Calculations on rhombohedral AgLi₄Cl₅ [R3m, rhombohedral] with GW (G0W0 from PBEsol) yield a theoretical band gap of 4.91 eV.
As measured, unstrained TiBaO3 (tetragonal, P4mm) has a band gap of 3.2 eV. With HISS+SOC, we obtain for tetragonal TiBaO₃ (biaxial ε∥ = -1.6%, (110) plane) a theoretical band gap of 4.03 eV.
Calculations on FePt2Cd [P4/mmm] with HISS yield a theoretical band gap of 0.00 eV.
With DFT-HSE06, we obtain for hexagonal PbHOBr [P6₃mc, hexagonal] a theoretical band gap of 3.91 eV.
With DFT-HSE06, we obtain for orthorhombic ordered Ga₀.₃₇₅Al₀.₆₂₅ [Cmmm, orthorhombic] (remark: doubtful: it relaxed to a cell whose proportions differ from the given one's by over 8%) a theoretical band gap of 0.00 eV.
Calculations on tetragonal ZnLiPO₄ [I-4, tetragonal] (uniaxial strain ε = +0.5% along [100]) with DFT-r2SCAN yield a theoretical band gap of 4.91 eV.
Calculations on tetragonal AlCaBa₂ [P4/mmm, tetragonal] with HISS+SOC yield a theoretical band gap of 0.00 eV.
In experiments on unstrained MoTe2 (2H, P63/mmc), the band gap is 1.0 eV. With vdW-DF-cx, we obtain for hexagonal MoTe₂ (biaxial ε∥ = +1%, (0001) plane) a theoretical band gap of 0.70 eV.
Calculations on hexagonal SnAgBa [P-6m2, hexagonal] with WC yield a theoretical band gap of 0.00 eV.
With DFT-PBEsol, we obtain for tetragonal Rh₃CoSi₈ [P422, tetragonal] a theoretical band gap of 0.00 eV.
Calculations on FeCoTe2 [P-3m1] with SOGGA yield a theoretical band gap of 0.00 eV.
With evGW@r2SCAN, we obtain for monoclinic Cd₂P₂O₇ [C2/m, monoclinic] (at the lattice parameters of Co₂P₂O₇) a theoretical band gap of 6.82 eV.
Calculations on orthorhombic GaZnPtRh [Pmmm, orthorhombic] with MS0 yield a theoretical band gap of 0.00 eV.
Calculations on orthorhombic Al₂GaAs₂Sb [Imm2, orthorhombic] with ωB97X yield a theoretical band gap of 5.93 eV.
Calculations on tetragonal Ga₂ZnSiP₄ [I-42m, tetragonal] with DFT (LDA) yield a theoretical band gap of 1.34 eV.
With DFT-PBEsol, we obtain for orthorhombic Ni₂Cu₂PdSc [Imm2, orthorhombic] a theoretical band gap of 0.00 eV.